Calculated properties

Formula	Space group	Case	Method	Result	observed
Tl2BaO4 (thallium barium oxide)	Fd-3m, No. 227	-	a learned potential, on a structure that the potential relaxed and DFT didn't	V_MLIP (MLIP-relaxed geometry, not DFT-relaxed) 17.10 Å³ per atom; MLIP formation energy (MLIP-relaxed structure, no DFT relaxation) -1.436 eV atom⁻¹; ML-potential decomposition energy (negative if stable, structure relaxed by the potential and not by DFT) 77 meV atom⁻¹	-
MoMnRu6 intermetallic	P-6m2, No. 187	-	r2SCAN+rVV10	heat of formation -0.01 eV atom⁻¹	-
GeW2O7	C2	-	r2SCAN+U+rVV10	average volume per atom 11.0 Å³ per atom	-
LaAlO3 (lanthanum aluminum oxide)	P-1, No. 2	-	r²SCAN	heat of formation -3.51 eV atom⁻¹	LaAlO3 (perovskite, R-3c): formation enthalpy = -3.7345 eV/atom (298 K)
LuGaO	P21/c	-	r²SCAN	ρ_calc 9.04 g/cm³; decomposition energy (negative if stable) 72 meV atom⁻¹; DOS(EF) 0.13 per eV per atom	-
Nb7S8	P3m1	-	PBEsol+DMFT at 600 K with a fixed double counting	DMFT magnetic-ion character of the band-edge states (lesser of the two edge values, 0 if there is no gap or a broad band defines it) 0.00 %	-
WMn2Al2Si4 (tungsten manganese aluminum silicide)	I4/mmm, No. 139	double counting: fixed, bands: pbesol, kelvin: 600	PBEsol+DMFT at 600 K with a fixed double counting	DMFT magnetic-ion character of the band-edge states (lesser of the two edge values, 0 if there is no gap or a broad band defines it) 0.00 %	-
MgInSiN3	P2_1, No. 4	-	r²SCAN	ρ_calc 4.80 g/cm³; decomposition energy (negative if stable) 25 meV atom⁻¹; cohesive energy of the solid 4.78 eV atom⁻¹	-
CsCuMgF6	Cm	-	r2SCAN+U	elastic shear modulus 36 GPa; E-modulus 90 GPa	-
B2O3(010)	Pbcn, No. 60	-	r²SCAN	E_surf 0.63 J m⁻²	B2O3 (phase not stated): mean surface energy = 0.096 J/m² (solid)
Ta2Mn3Fe	Amm2	-	r²SCAN	ρ_calc 11.82 g/cm³; cohesive energy of the solid 5.13 eV atom⁻¹; DOS(EF) 0.63 per eV per atom	-
Sr8Ni4O15 (strontium nickel oxide)	P-4m2, No. 115	-	r²SCAN	heat of formation -2.26 eV atom⁻¹	-
Zr3Ta2Ga2Si (zirconium tantalum gallium silicide)	Cmcm, No. 63	(011)-oriented surface	r²SCAN	E_vac − EF 3.94 eV	-
ThAgSbO	P4/nmm	-	r²SCAN	compression modulus 101 GPa	-
InZrSbO6	P2	-	r2SCAN+rVV10	ρ_calc 6.33 g/cm³; decomposition energy (negative if stable) 44 meV atom⁻¹; cohesive energy of the solid 5.59 eV atom⁻¹	-
MgScAlO4	R3m	-	r²SCAN	elastic shear modulus 81 GPa; E-modulus 211 GPa	-
KSrNi2Ti8N12	C2/m, No. 12	-	r²SCAN	average volume per atom 11.1 Å³ per atom	-
YTi4N5	P1	-	r²SCAN	average volume per atom 11.0 Å³ per atom	-
VPO5	P2_1/m, No. 11	no spin	r²SCAN	heat of formation -2.24 eV atom⁻¹	VPO5 (phase not stated): formation enthalpy = -1658.5 kJ/mol (298 K)
Ru6Si (ruthenium silicide)	Cmcm, No. 63	-	r²SCAN	ρ_calc 11.40 g/cm³; decomposition energy (negative if stable) 32 meV atom⁻¹; cohesive energy of the solid 6.22 eV atom⁻¹; DOS(EF) 0.62 per eV per atom	-
InNbO3 (indium niobium oxide)	R3m, No. 160	-	the learned potential PET-MAD, at its own relaxed structure and not DFT's	volume V after geometry optimisation with a machine-learned force field 13.26 Å³ per atom; formation energy from a machine learning potential at its own optimized geometries -2.194 eV atom⁻¹; energy relative to competing phases from a machine-learning potential at its own optimized geometries 158 meV atom⁻¹	-
NaNiMn12Fe3W6O36	P1	-	r2SCAN+U	ρ_calc 6.37 g/cm³; decomposition energy (negative if stable) 41 meV atom⁻¹	-
CoIrZn2 intermetallic	I4/mmm, No. 139	-	r²SCAN	ρ_calc 12.10 g/cm³; decomposition energy (negative if stable) 85 meV atom⁻¹; cohesive energy of the solid 3.84 eV atom⁻¹; DOS(EF) 0.38 per eV per atom	-
Pd3Al2S6 (palladium aluminum sulfide)	Im-3m, No. 229	-	rev-vdW-DF2	heat of formation -0.66 eV atom⁻¹	-